Relaxed structures from a DFT study of Ti at the coincidence interface of Ir(111) with N-terminated WC-type TaN(0001)

They can include metastable forms and reference structures, such as a clean host or a free molecule. Learned potentials proposed many of the starting structures, and made any amorphous part.

A slab (Ir92N52Ta39), relaxed in r2SCAN with the first 42 atoms held:
183
Lattice="10.8748 0 0 -5.4374 9.4178 0 0 0 33.91" pbc="T T F"
Ta 2.518 2.429 13.333
Ta 5.437 3.144 13.303
Ta 8.373 3.817 13.319
Ta 0.431 4.548 13.342
Ta 3.359 5.335 13.327
Ta 6.307 6.026 13.291
Ta -1.635 6.713 13.327
Ta -3.7 8.926 13.334
Ta 4.615 0.254 13.359
Ta 7.546 0.942 13.377
Ta -0.363 1.654 13.379
Ta 1.27 7.481 13.382
Ta 4.24 8.224 13.37
N 5.052 4.891 14.431
N -2.933 5.481 14.431
N 1.413 1.151 14.546
N 4.171 2.059 14.496
N 7.041 2.669 14.458
N -0.926 3.288 14.507
N 2.119 4.188 14.505
N -0.013 6.172 14.508
N 3.01 7.044 14.493
N 6.004 7.678 14.458
N -2.02 8.349 14.47
N 9.274 0.473 14.604
N 0.789 9.212 14.569
Ir 5.238 0.463 16.293
Ir -0.283 5.341 16.341
Ir 3.671 7.456 16.347
Ir 2.227 0.54 16.416
Ir 7.886 0.484 16.431
Ir 10.448 0.524 16.398
Ir 3.841 2.701 16.404
Ir 6.597 2.845 16.402
Ir -1.568 2.986 16.433
Ir 2.414 5.045 16.368
Ir 5.122 5.132 16.416
Ir -3.023 5.276 16.419
Ir 6.372 7.576 16.43
Ir -1.763 7.695 16.357
Ir 1.035 7.58 16.478
Ir 1.052 2.857 16.555
N 9.226 0.483 6.527
N 1.278 1.204 6.517
N 4.205 1.928 6.51
N 7.135 2.653 6.512
N -0.811 3.378 6.517
N 2.118 4.103 6.511
N 5.044 4.825 6.499
N -2.903 5.549 6.502
N 0.025 6.276 6.518
N 2.954 7.001 6.521
N 5.879 7.723 6.51
N -2.07 8.446 6.513
N 0.859 9.174 6.527
Ta 4.619 0.231 7.511
Ta 7.551 0.958 7.52
Ta -0.393 1.684 7.52
Ta 2.531 2.404 7.507
Ta 5.458 3.126 7.494
Ta 8.393 3.853 7.498
Ta 0.45 4.578 7.508
Ta 3.373 5.303 7.5
Ta 6.297 6.027 7.487
Ta -1.646 6.752 7.5
Ta 1.283 7.479 7.519
Ta 4.206 8.208 7.516
Ta -3.746 8.929 7.505
N 9.227 0.471 9.108
N 1.277 1.196 9.098
N 4.204 1.915 9.089
N 7.136 2.631 9.09
N -0.808 3.36 9.096
N 2.112 4.094 9.091
N 5.038 4.82 9.076
N -2.897 5.538 9.078
N 0.032 6.268 9.096
N 2.949 7.002 9.1
N 5.878 7.725 9.088
N -2.06 8.442 9.091
N 0.866 9.162 9.107
Ta 5.459 3.126 10.446
Ta 6.299 6.027 10.439
Ta 4.627 0.231 10.468
Ta 7.555 0.95 10.481
Ta -0.391 1.675 10.481
Ta 2.531 2.406 10.463
Ta 8.392 3.844 10.452
Ta 0.442 4.574 10.465
Ta 3.365 5.307 10.454
Ta -1.644 6.749 10.454
Ta 1.28 7.477 10.481
Ta 4.209 8.203 10.474
Ta -3.735 8.926 10.46
N 5.034 4.828 11.832
N -2.899 5.535 11.835
N 9.237 0.465 11.908
N 1.288 1.196 11.873
N 4.203 1.928 11.864
N 7.131 2.625 11.857
N -0.814 3.352 11.87
N 2.103 4.104 11.86
N 0.028 6.265 11.881
N 2.942 7.003 11.881
N 5.889 7.721 11.854
N -2.051 8.446 11.861
N 0.861 9.168 11.909
Ir 5.162 2.049 18.595
Ir -0.324 2.084 18.648
Ir 7.867 2.094 18.601
Ir 1.044 4.444 18.621
Ir 3.782 4.401 18.6
Ir 6.495 4.429 18.579
Ir -1.671 4.475 18.608
Ir 2.398 6.745 18.587
Ir -3.052 6.804 18.589
Ir -0.339 6.807 18.602
Ir 5.099 6.753 18.587
Ir -4.44 9.126 18.618
Ir -1.696 9.149 18.569
Ir 1.052 9.142 18.599
Ir 3.756 9.119 18.615
Ir 2.408 2.047 18.651
Ir 3.769 1.278 20.803
Ir 6.484 1.278 20.816
Ir 9.19 1.28 20.832
Ir 2.412 3.636 20.805
Ir 5.129 3.634 20.805
Ir 7.841 3.641 20.812
Ir -0.315 3.658 20.831
Ir -1.681 6.008 20.827
Ir 1.048 5.997 20.825
Ir 3.758 5.992 20.815
Ir 6.475 5.996 20.81
Ir -3.037 8.349 20.823
Ir 5.098 8.345 20.828
Ir -0.314 8.354 20.829
Ir 2.4 8.35 20.815
Ir 1.036 1.285 20.853
Ir 5.129 0.498 23.032
Ir 3.766 2.859 23.033
Ir 6.481 2.858 23.035
Ir 2.394 5.215 23.034
Ir 5.12 5.203 23.031
Ir 7.839 5.215 23.039
Ir 2.411 0.511 23.052
Ir 7.855 0.485 23.076
Ir 10.546 0.489 23.087
Ir 9.197 2.832 23.056
Ir 1.052 2.858 23.056
Ir -0.315 5.206 23.051
Ir -1.683 7.579 23.054
Ir 1.056 7.577 23.065
Ir 3.759 7.571 23.061
Ir 6.465 7.571 23.052
Ir -0.314 2.048 25.222
Ir 2.423 2.082 25.233
Ir 5.12 2.074 25.246
Ir 7.822 2.056 25.226
Ir -1.657 4.434 25.229
Ir 3.764 4.425 25.245
Ir -3.018 6.797 25.235
Ir 5.098 6.772 25.223
Ir -4.41 9.148 25.222
Ir 6.453 4.41 25.266
Ir 1.044 4.482 25.275
Ir -0.312 6.787 25.279
Ir 2.372 6.792 25.268
Ir -1.625 9.113 25.28
Ir 1.038 9.106 25.276
Ir 2.574 8.45 27.223
Ir 6.464 1.274 27.349
Ir 9.215 1.275 27.318
Ir 3.741 5.982 27.346
Ir 5.115 8.37 27.315
Ir 1.055 1.293 27.383
Ir 3.798 1.302 27.363
Ir -0.327 3.618 27.375
Ir 7.87 3.602 27.371
Ir 2.43 3.668 27.359
Ir -1.804 5.925 27.367
Ir 6.458 6.043 27.369
Ir -3.065 8.352 27.378

A slab (Ir92N52Ta39Ti), relaxed in r2SCAN with the first 42 atoms held:
184
Lattice="10.8748 0 0 -5.4374 9.4178 0 0 0 33.91" pbc="T T F"
Ta 2.518 2.429 13.333
Ta 5.437 3.144 13.303
Ta 8.373 3.817 13.319
Ta 0.431 4.548 13.342
Ta 3.359 5.335 13.327
Ta 6.307 6.026 13.291
Ta -1.634 6.714 13.327
Ta -3.7 8.926 13.334
Ta 4.614 0.254 13.359
Ta 7.546 0.942 13.377
Ta -0.363 1.655 13.379
Ta 1.271 7.481 13.382
Ta 4.24 8.224 13.37
N 5.052 4.891 14.431
N -2.933 5.482 14.431
N 1.413 1.151 14.546
N 4.171 2.059 14.496
N 7.041 2.669 14.458
N -0.926 3.288 14.507
N 2.119 4.188 14.505
N -0.013 6.172 14.508
N 3.01 7.044 14.493
N 6.004 7.678 14.458
N -2.02 8.349 14.47
N 9.274 0.473 14.604
N 0.789 9.212 14.569
Ir 5.238 0.463 16.293
Ir -0.283 5.341 16.341
Ir 3.671 7.456 16.347
Ir 2.227 0.54 16.417
Ir 7.886 0.484 16.431
Ir 10.448 0.524 16.398
Ir 3.841 2.701 16.404
Ir 6.597 2.845 16.402
Ir -1.568 2.986 16.433
Ir 2.414 5.045 16.368
Ir 5.122 5.132 16.416
Ir -3.023 5.276 16.419
Ir 6.372 7.576 16.43
Ir -1.763 7.695 16.357
Ir 1.035 7.58 16.478
Ir 1.052 2.857 16.555
N 9.226 0.483 6.527
N 1.278 1.205 6.517
N 4.205 1.928 6.51
N 7.135 2.653 6.512
N -0.811 3.378 6.517
N 2.118 4.103 6.511
N 5.044 4.825 6.499
N -2.903 5.549 6.503
N 0.026 6.276 6.519
N 2.954 7.001 6.521
N 5.879 7.722 6.511
N -2.07 8.447 6.514
N 0.858 9.174 6.528
Ta 4.619 0.231 7.511
Ta 7.551 0.958 7.52
Ta -0.394 1.684 7.52
Ta 2.531 2.405 7.506
Ta 5.459 3.126 7.494
Ta 8.393 3.853 7.498
Ta 0.45 4.579 7.508
Ta 3.373 5.303 7.5
Ta 6.297 6.027 7.487
Ta -1.646 6.752 7.5
Ta 1.284 7.479 7.519
Ta 4.206 8.209 7.516
Ta -3.747 8.929 7.505
N 9.227 0.471 9.108
N 1.277 1.196 9.098
N 4.204 1.915 9.088
N 7.136 2.632 9.09
N -0.809 3.36 9.096
N 2.112 4.094 9.09
N 5.038 4.82 9.076
N -2.897 5.538 9.078
N 0.032 6.268 9.096
N 2.949 7.003 9.1
N 5.878 7.726 9.088
N -2.06 8.442 9.091
N 0.866 9.162 9.107
Ta 5.459 3.126 10.446
Ta 6.299 6.028 10.439
Ta 4.627 0.231 10.468
Ta 7.555 0.95 10.481
Ta -0.391 1.675 10.481
Ta 2.531 2.406 10.462
Ta 8.392 3.844 10.452
Ta 0.442 4.574 10.464
Ta 3.365 5.307 10.454
Ta -1.644 6.749 10.454
Ta 1.28 7.477 10.481
Ta 4.209 8.203 10.474
Ta -3.735 8.926 10.46
N 5.034 4.828 11.832
N -2.899 5.535 11.834
N 9.237 0.465 11.908
N 1.288 1.196 11.873
N 4.203 1.928 11.863
N 7.131 2.625 11.857
N -0.815 3.352 11.87
N 2.103 4.104 11.86
N 0.028 6.265 11.88
N 2.942 7.003 11.88
N 5.889 7.721 11.854
N -2.052 8.447 11.861
N 0.861 9.167 11.909
Ir 2.423 2.054 18.639
Ir 5.156 2.053 18.587
Ir 7.868 2.095 18.607
Ir 1.047 4.442 18.624
Ir 3.785 4.392 18.593
Ir 6.494 4.429 18.578
Ir -1.669 4.475 18.608
Ir 2.401 6.743 18.591
Ir -3.052 6.804 18.596
Ir -0.34 6.804 18.6
Ir 5.099 6.753 18.588
Ir -4.439 9.129 18.619
Ir 1.052 9.14 18.607
Ir 3.76 9.12 18.616
Ir -1.696 9.151 18.568
Ir -0.321 2.087 18.655
Ir 1.05 1.288 20.848
Ir 3.77 1.274 20.812
Ir 6.48 1.281 20.817
Ir 9.194 1.286 20.832
Ir 2.412 3.635 20.814
Ir 5.131 3.636 20.815
Ir 7.841 3.637 20.8
Ir -0.314 3.662 20.836
Ir -1.682 6.009 20.833
Ir 1.048 5.997 20.829
Ir 3.761 5.988 20.814
Ir 6.481 5.996 20.817
Ir -3.032 8.346 20.829
Ir 2.399 8.348 20.811
Ir 5.1 8.347 20.812
Ir -0.307 8.358 20.813
Ir 5.129 0.492 23.047
Ir 7.841 0.494 23.046
Ir 3.77 2.857 23.043
Ir 6.484 2.858 23.041
Ir 2.398 5.22 23.048
Ir 5.13 5.209 23.042
Ir 3.767 7.561 23.037
Ir 2.415 0.496 23.062
Ir 10.563 0.498 23.07
Ir 1.049 2.859 23.066
Ir 9.199 2.859 23.058
Ir -0.323 5.214 23.06
Ir 7.837 5.219 23.054
Ir -1.682 7.57 23.077
Ir 1.041 7.569 23.061
Ir 6.491 7.557 23.057
Ir -0.301 2.077 25.234
Ir 7.819 2.063 25.231
Ir -1.679 4.467 25.238
Ir 5.129 6.761 25.239
Ir -4.376 9.129 25.242
Ir 3.762 9.127 25.22
Ir 2.424 2.072 25.252
Ir 5.121 2.077 25.278
Ir 3.77 4.427 25.269
Ir 6.453 4.403 25.268
Ir 1.035 4.479 25.285
Ti -3.039 6.79 25.314
Ir -0.311 6.782 25.271
Ir 2.345 6.778 25.291
Ir -1.65 9.102 25.287
Ir 1.004 9.087 25.293
Ir 1.062 1.308 27.415
Ir 3.803 1.301 27.375
Ir 6.45 1.281 27.377
Ir 9.213 1.306 27.406
Ir -0.334 3.602 27.381
Ir 7.863 3.623 27.376
Ir 2.42 3.668 27.366
Ir -1.802 5.94 27.38
Ir 3.706 5.976 27.373
Ir 6.468 6.025 27.384
Ir -3.081 8.33 27.401
Ir 5.141 8.345 27.412
Ir 2.519 8.424 27.377

A slab (Ir92N52Ta39), relaxed in r2SCAN with the first 42 atoms held:
183
Lattice="10.8748 0 0 -5.4374 9.4178 0 0 0 33.91" pbc="T T F"
Ta 2.518 2.429 13.333
Ta 5.437 3.144 13.303
Ta 8.373 3.817 13.319
Ta 0.431 4.548 13.342
Ta 3.359 5.335 13.327
Ta 6.307 6.026 13.291
Ta -1.635 6.713 13.327
Ta -3.7 8.926 13.334
Ta 4.615 0.254 13.359
Ta 7.546 0.942 13.377
Ta -0.363 1.654 13.379
Ta 1.27 7.481 13.382
Ta 4.24 8.224 13.37
N 5.052 4.891 14.431
N -2.933 5.481 14.431
N 1.413 1.151 14.546
N 4.171 2.059 14.496
N 7.041 2.669 14.458
N -0.926 3.288 14.507
N 2.119 4.188 14.505
N -0.013 6.172 14.508
N 3.01 7.044 14.493
N 6.004 7.678 14.458
N -2.02 8.349 14.47
N 9.274 0.473 14.604
N 0.789 9.212 14.569
Ir 5.238 0.463 16.293
Ir -0.283 5.341 16.341
Ir 3.671 7.456 16.347
Ir 2.227 0.54 16.416
Ir 7.886 0.484 16.431
Ir 10.448 0.524 16.398
Ir 3.841 2.701 16.404
Ir 6.597 2.845 16.402
Ir -1.568 2.986 16.433
Ir 2.414 5.045 16.368
Ir 5.122 5.132 16.416
Ir -3.023 5.276 16.419
Ir 6.372 7.576 16.43
Ir -1.763 7.695 16.357
Ir 1.035 7.58 16.478
Ir 1.052 2.857 16.555
N 9.226 0.483 6.527
N 1.278 1.205 6.517
N 4.205 1.928 6.51
N 7.135 2.653 6.512
N -0.811 3.378 6.517
N 2.118 4.103 6.511
N 5.045 4.826 6.499
N -2.903 5.55 6.502
N 0.026 6.276 6.518
N 2.954 7.001 6.521
N 5.879 7.723 6.51
N -2.07 8.447 6.513
N 0.859 9.174 6.527
Ta 4.619 0.231 7.511
Ta 7.551 0.958 7.52
Ta -0.393 1.684 7.52
Ta 2.531 2.404 7.506
Ta 5.458 3.126 7.494
Ta 8.393 3.853 7.498
Ta 0.45 4.578 7.508
Ta 3.373 5.303 7.5
Ta 6.297 6.028 7.487
Ta -1.646 6.752 7.5
Ta 1.283 7.479 7.519
Ta 4.206 8.209 7.516
Ta -3.746 8.929 7.505
N 9.227 0.471 9.108
N 1.277 1.197 9.098
N 4.204 1.915 9.089
N 7.136 2.631 9.09
N -0.808 3.36 9.096
N 2.112 4.095 9.09
N 5.038 4.82 9.076
N -2.897 5.538 9.078
N 0.032 6.268 9.096
N 2.949 7.003 9.1
N 5.879 7.725 9.088
N -2.059 8.442 9.091
N 0.866 9.163 9.107
Ta 5.459 3.126 10.446
Ta 6.299 6.028 10.439
Ta 4.627 0.231 10.468
Ta 7.555 0.95 10.481
Ta -0.39 1.675 10.48
Ta 2.532 2.406 10.462
Ta 8.392 3.844 10.452
Ta 0.442 4.575 10.464
Ta 3.365 5.307 10.454
Ta -1.644 6.749 10.454
Ta 1.28 7.477 10.481
Ta 4.209 8.203 10.474
Ta -3.735 8.926 10.46
N 5.034 4.828 11.832
N -2.899 5.535 11.835
N 9.237 0.465 11.908
N 1.288 1.196 11.873
N 4.203 1.928 11.863
N 7.131 2.625 11.857
N -0.814 3.352 11.87
N 2.103 4.104 11.86
N 0.028 6.265 11.881
N 2.942 7.003 11.88
N 5.889 7.721 11.854
N -2.051 8.447 11.861
N 0.861 9.168 11.909
Ir 2.424 2.056 18.636
Ir 5.156 2.054 18.583
Ir 7.867 2.104 18.613
Ir 1.047 4.444 18.621
Ir 3.785 4.393 18.59
Ir 6.495 4.43 18.577
Ir -1.669 4.476 18.607
Ir 2.402 6.744 18.588
Ir -3.052 6.806 18.595
Ir -0.34 6.807 18.601
Ir 5.098 6.756 18.586
Ir -4.439 9.13 18.62
Ir 1.046 9.139 18.612
Ir 3.762 9.117 18.624
Ir -1.696 9.152 18.567
Ir -0.322 2.089 18.651
Ir 1.052 1.292 20.842
Ir 3.77 1.277 20.807
Ir 6.48 1.284 20.808
Ir 9.194 1.288 20.821
Ir 2.413 3.638 20.81
Ir 5.131 3.641 20.811
Ir -0.312 3.665 20.832
Ir 7.842 3.653 20.818
Ir -1.686 6.013 20.834
Ir 1.048 5.999 20.824
Ir 3.762 5.99 20.81
Ir 6.484 6.001 20.814
Ir -3.03 8.346 20.829
Ir 5.114 8.344 20.829
Ir -0.32 8.352 20.835
Ir 2.397 8.351 20.804
Ir 5.133 0.5 23.035
Ir 7.839 0.497 23.036
Ir 3.77 2.866 23.033
Ir 6.484 2.863 23.032
Ir 9.2 2.853 23.041
Ir 2.396 5.222 23.04
Ir 5.141 5.22 23.039
Ir 3.761 7.566 23.025
Ir 2.418 0.489 23.061
Ir 10.561 0.5 23.057
Ir 1.055 2.864 23.056
Ir -0.329 5.225 23.061
Ir 7.842 5.23 23.075
Ir -1.69 7.568 23.102
Ir 1.041 7.573 23.053
Ir 6.498 7.557 23.078
Ir -0.297 2.079 25.22
Ir 2.427 2.083 25.247
Ir 7.813 2.064 25.217
Ir -1.677 4.444 25.213
Ir 5.123 6.772 25.218
Ir -4.378 9.133 25.224
Ir 3.753 9.134 25.203
Ir 5.122 2.085 25.267
Ir 3.769 4.436 25.264
Ir 6.459 4.426 25.269
Ir 1.039 4.476 25.281
Ir -0.335 6.793 25.292
Ir 2.331 6.78 25.282
Ir -1.652 9.117 25.262
Ir 1.001 9.089 25.28
Ir -1.812 5.995 27.217
Ir 7.884 3.647 27.348
Ir 6.512 6.053 27.259
Ir -3.067 8.316 27.283
Ir 1.071 1.296 27.402
Ir 3.805 1.292 27.364
Ir 6.456 1.278 27.366
Ir 9.206 1.317 27.397
Ir -0.331 3.614 27.374
Ir 2.427 3.671 27.361
Ir 3.733 5.984 27.361
Ir 5.154 8.339 27.376
Ir 2.529 8.429 27.37

A slab (Ir92N52Ta39Ti), relaxed in r2SCAN with the first 42 atoms held:
184
Lattice="10.8748 0 0 -5.4374 9.4178 0 0 0 33.91" pbc="T T F"
Ta 2.518 2.429 13.333
Ta 5.437 3.144 13.303
Ta 8.373 3.817 13.319
Ta 0.431 4.548 13.342
Ta 3.359 5.335 13.327
Ta 6.307 6.026 13.291
Ta -1.634 6.714 13.327
Ta -3.7 8.926 13.334
Ta 4.614 0.254 13.359
Ta 7.546 0.942 13.377
Ta -0.363 1.655 13.379
Ta 1.271 7.481 13.382
Ta 4.24 8.224 13.37
N 5.052 4.891 14.431
N -2.933 5.482 14.431
N 1.413 1.151 14.546
N 4.171 2.059 14.496
N 7.041 2.669 14.458
N -0.926 3.288 14.507
N 2.119 4.188 14.505
N -0.013 6.172 14.508
N 3.01 7.044 14.493
N 6.004 7.678 14.458
N -2.02 8.349 14.47
N 9.274 0.473 14.604
N 0.789 9.212 14.569
Ir 5.238 0.463 16.293
Ir -0.283 5.341 16.341
Ir 3.671 7.456 16.347
Ir 2.227 0.54 16.417
Ir 7.886 0.484 16.431
Ir 10.448 0.524 16.398
Ir 3.841 2.701 16.404
Ir 6.597 2.845 16.402
Ir -1.568 2.986 16.433
Ir 2.414 5.045 16.368
Ir 5.122 5.132 16.416
Ir -3.023 5.276 16.419
Ir 6.372 7.576 16.43
Ir -1.763 7.695 16.357
Ir 1.035 7.58 16.478
Ir 1.052 2.857 16.555
N 9.226 0.483 6.527
N 1.279 1.205 6.517
N 4.205 1.928 6.51
N 7.135 2.653 6.512
N -0.811 3.378 6.517
N 2.118 4.103 6.511
N 5.044 4.825 6.499
N -2.903 5.549 6.502
N 0.026 6.276 6.518
N 2.953 7.001 6.521
N 5.879 7.722 6.51
N -2.07 8.447 6.513
N 0.858 9.174 6.527
Ta 4.619 0.231 7.511
Ta 7.551 0.958 7.52
Ta -0.394 1.684 7.52
Ta 2.531 2.405 7.506
Ta 5.458 3.126 7.494
Ta 8.393 3.853 7.498
Ta 0.45 4.579 7.508
Ta 3.373 5.303 7.5
Ta 6.297 6.027 7.486
Ta -1.646 6.752 7.499
Ta 1.284 7.479 7.519
Ta 4.206 8.209 7.516
Ta -3.747 8.929 7.505
N 9.227 0.471 9.108
N 1.277 1.196 9.099
N 4.204 1.915 9.089
N 7.136 2.632 9.09
N -0.809 3.36 9.096
N 2.112 4.094 9.09
N 5.038 4.82 9.076
N -2.897 5.538 9.078
N 0.032 6.267 9.096
N 2.949 7.003 9.1
N 5.879 7.726 9.088
N -2.06 8.442 9.091
N 0.866 9.162 9.107
Ta 5.459 3.126 10.446
Ta 6.299 6.028 10.439
Ta 4.627 0.231 10.468
Ta 7.555 0.95 10.48
Ta -0.391 1.675 10.481
Ta 2.531 2.406 10.462
Ta 8.392 3.844 10.452
Ta 0.442 4.574 10.464
Ta 3.365 5.307 10.454
Ta -1.643 6.749 10.454
Ta 1.28 7.477 10.481
Ta 4.209 8.203 10.474
Ta -3.735 8.926 10.46
N 5.034 4.828 11.832
N -2.899 5.535 11.834
N 9.237 0.465 11.908
N 1.288 1.196 11.873
N 4.203 1.928 11.864
N 7.131 2.625 11.857
N -0.815 3.352 11.87
N 2.102 4.104 11.86
N 0.028 6.265 11.88
N 2.942 7.003 11.88
N 5.889 7.721 11.853
N -2.051 8.447 11.861
N 0.861 9.167 11.909
Ir 2.422 2.054 18.642
Ir 5.157 2.051 18.583
Ir 7.868 2.092 18.606
Ir 1.049 4.443 18.62
Ir 3.782 4.393 18.588
Ir 6.492 4.427 18.585
Ir -1.669 4.472 18.612
Ir 2.4 6.744 18.592
Ir -3.053 6.807 18.593
Ir -0.337 6.806 18.602
Ir 5.098 6.755 18.592
Ir -4.44 9.129 18.62
Ir 1.054 9.143 18.604
Ir 3.758 9.12 18.613
Ir -1.692 9.15 18.567
Ir -0.322 2.083 18.651
Ir 1.051 1.292 20.848
Ir 3.765 1.279 20.814
Ir 6.477 1.281 20.815
Ir 9.196 1.287 20.833
Ir 2.411 3.632 20.817
Ir 5.134 3.638 20.799
Ir 7.84 3.643 20.817
Ir -0.32 3.666 20.815
Ir -1.683 6.007 20.826
Ir 1.047 5.993 20.829
Ir 3.758 5.985 20.813
Ir 6.476 5.995 20.815
Ir -3.033 8.344 20.808
Ir 2.396 8.348 20.812
Ir 5.106 8.346 20.828
Ir -0.318 8.354 20.833
Ir 5.12 0.5 23.047
Ir 7.843 0.497 23.05
Ir 6.479 2.859 23.042
Ir 2.392 5.205 23.047
Ir 5.119 5.202 23.04
Ir 7.839 5.215 23.045
Ir 3.763 7.56 23.04
Ir 2.413 0.518 23.068
Ir 10.57 0.503 23.074
Ir 1.059 2.857 23.072
Ir 3.764 2.858 23.054
Ir 9.198 2.853 23.058
Ir -0.317 5.205 23.055
Ir -1.685 7.577 23.058
Ir 1.034 7.564 23.067
Ir 6.482 7.562 23.053
Ir -0.28 2.079 25.239
Ir 7.813 2.064 25.24
Ir -1.662 4.438 25.229
Ir -3.016 6.791 25.235
Ir 5.102 6.759 25.238
Ir 3.766 9.133 25.229
Ir -4.368 9.161 25.239
Ti 2.419 2.079 25.33
Ir 5.118 2.068 25.26
Ir 3.756 4.424 25.258
Ir 6.437 4.401 25.275
Ir 1.036 4.455 25.276
Ir -0.311 6.786 25.298
Ir 2.345 6.768 25.282
Ir -1.655 9.121 25.281
Ir 1.002 9.093 25.291
Ir 1.076 1.307 27.43
Ir 3.769 1.273 27.372
Ir 6.454 1.293 27.37
Ir 9.193 1.296 27.412
Ir -0.338 3.603 27.386
Ir 7.859 3.61 27.379
Ir 2.39 3.658 27.369
Ir -1.802 5.924 27.373
Ir 3.754 5.965 27.367
Ir 6.462 6.028 27.378
Ir -3.083 8.349 27.389
Ir 5.122 8.338 27.411
Ir 2.512 8.413 27.373

A slab (Ir92N52Ta39), relaxed in r2SCAN with the first 42 atoms held:
183
Lattice="10.8748 0 0 -5.4374 9.4178 0 0 0 33.91" pbc="T T F"
Ta 2.518 2.429 13.333
Ta 5.437 3.144 13.303
Ta 8.373 3.817 13.319
Ta 0.431 4.548 13.342
Ta 3.359 5.335 13.327
Ta 6.307 6.026 13.291
Ta -1.635 6.713 13.327
Ta -3.7 8.926 13.334
Ta 4.615 0.254 13.359
Ta 7.546 0.942 13.377
Ta -0.363 1.654 13.379
Ta 1.27 7.481 13.382
Ta 4.24 8.224 13.37
N 5.052 4.891 14.431
N -2.933 5.481 14.431
N 1.413 1.151 14.546
N 4.171 2.059 14.496
N 7.041 2.669 14.458
N -0.926 3.288 14.507
N 2.119 4.188 14.505
N -0.013 6.172 14.508
N 3.01 7.044 14.493
N 6.004 7.678 14.458
N -2.02 8.349 14.47
N 9.274 0.473 14.604
N 0.789 9.212 14.569
Ir 5.238 0.463 16.293
Ir -0.283 5.341 16.341
Ir 3.671 7.456 16.347
Ir 2.227 0.54 16.416
Ir 7.886 0.484 16.431
Ir 10.448 0.524 16.398
Ir 3.841 2.701 16.404
Ir 6.597 2.845 16.402
Ir -1.568 2.986 16.433
Ir 2.414 5.045 16.368
Ir 5.122 5.132 16.416
Ir -3.023 5.276 16.419
Ir 6.372 7.576 16.43
Ir -1.763 7.695 16.357
Ir 1.035 7.58 16.478
Ir 1.052 2.857 16.555
N 9.225 0.483 6.527
N 1.278 1.205 6.517
N 4.205 1.928 6.51
N 7.135 2.654 6.512
N -0.811 3.378 6.516
N 2.118 4.103 6.511
N 5.045 4.826 6.499
N -2.903 5.55 6.502
N 0.025 6.276 6.518
N 2.954 7.001 6.521
N 5.879 7.723 6.51
N -2.07 8.446 6.513
N 0.859 9.174 6.527
Ta 4.619 0.231 7.511
Ta 7.551 0.958 7.52
Ta -0.393 1.684 7.519
Ta 2.531 2.404 7.507
Ta 5.458 3.126 7.494
Ta 8.393 3.853 7.498
Ta 0.45 4.578 7.508
Ta 3.373 5.303 7.5
Ta 6.297 6.028 7.487
Ta -1.646 6.752 7.499
Ta 1.283 7.479 7.519
Ta 4.206 8.209 7.516
Ta -3.746 8.929 7.505
N 9.227 0.471 9.108
N 1.277 1.196 9.098
N 4.204 1.915 9.089
N 7.136 2.631 9.09
N -0.808 3.36 9.096
N 2.112 4.095 9.09
N 5.038 4.82 9.076
N -2.897 5.538 9.078
N 0.032 6.268 9.096
N 2.949 7.002 9.1
N 5.878 7.726 9.088
N -2.06 8.442 9.091
N 0.866 9.162 9.107
Ta 5.459 3.126 10.446
Ta 6.299 6.028 10.439
Ta 4.627 0.231 10.468
Ta 7.556 0.95 10.48
Ta -0.391 1.675 10.48
Ta 2.531 2.406 10.463
Ta 8.392 3.844 10.452
Ta 0.442 4.574 10.464
Ta 3.365 5.307 10.454
Ta -1.643 6.749 10.454
Ta 1.28 7.477 10.481
Ta 4.209 8.202 10.474
Ta -3.735 8.926 10.46
N 5.034 4.828 11.832
N -2.899 5.535 11.835
N 9.237 0.465 11.908
N 1.288 1.196 11.873
N 4.203 1.928 11.864
N 7.131 2.625 11.857
N -0.814 3.352 11.87
N 2.103 4.104 11.861
N 0.028 6.265 11.88
N 2.942 7.003 11.881
N 5.889 7.721 11.853
N -2.052 8.447 11.861
N 0.861 9.167 11.909
Ir 5.156 2.049 18.581
Ir 2.421 2.051 18.642
Ir 7.866 2.09 18.604
Ir 1.046 4.442 18.62
Ir 3.783 4.39 18.588
Ir 6.484 4.421 18.589
Ir -1.664 4.466 18.619
Ir 2.399 6.743 18.59
Ir -3.052 6.811 18.6
Ir -0.339 6.804 18.599
Ir 5.098 6.752 18.59
Ir -4.44 9.126 18.62
Ir -1.694 9.147 18.567
Ir 1.054 9.14 18.602
Ir 3.758 9.117 18.609
Ir -0.323 2.083 18.652
Ir 3.761 1.276 20.812
Ir 6.475 1.277 20.811
Ir 9.194 1.282 20.829
Ir 2.409 3.626 20.814
Ir 5.119 3.628 20.818
Ir 7.838 3.641 20.806
Ir -0.31 3.656 20.834
Ir -1.682 6.005 20.821
Ir 1.047 5.99 20.827
Ir 3.755 5.983 20.809
Ir 6.476 5.992 20.804
Ir 2.395 8.345 20.809
Ir 5.105 8.343 20.825
Ir -3.034 8.354 20.828
Ir -0.318 8.351 20.83
Ir 1.051 1.291 20.85
Ir 5.109 0.504 23.044
Ir 7.841 0.49 23.04
Ir 6.484 2.858 23.027
Ir 9.195 2.85 23.048
Ir -0.318 5.203 23.049
Ir 2.392 5.189 23.045
Ir 5.125 5.201 23.024
Ir 7.84 5.213 23.036
Ir 3.758 7.556 23.03
Ir 6.481 7.557 23.045
Ir 2.412 0.523 23.092
Ir 10.576 0.503 23.074
Ir 1.064 2.848 23.094
Ir 3.755 2.849 23.073
Ir -1.686 7.574 23.051
Ir 1.034 7.561 23.06
Ir -0.284 2.069 25.227
Ir 5.125 2.07 25.237
Ir 7.804 2.056 25.232
Ir -1.665 4.434 25.211
Ir 3.766 4.422 25.235
Ir 5.093 6.75 25.231
Ir -3.019 6.784 25.217
Ir 3.753 9.122 25.224
Ir -4.374 9.159 25.228
Ir 1.041 4.436 25.278
Ir 6.436 4.395 25.259
Ir -0.316 6.782 25.292
Ir 2.339 6.761 25.282
Ir -1.665 9.13 25.282
Ir 0.996 9.085 25.293
Ir 3.711 1.325 27.235
Ir 2.411 3.571 27.23
Ir 1.063 1.294 27.344
Ir 6.425 1.289 27.361
Ir 9.187 1.288 27.4
Ir -0.347 3.581 27.359
Ir 7.85 3.609 27.372
Ir -1.81 5.917 27.36
Ir 3.738 5.934 27.358
Ir 6.458 6.013 27.371
Ir -3.104 8.345 27.362
Ir 5.115 8.33 27.399
Ir 2.502 8.402 27.374
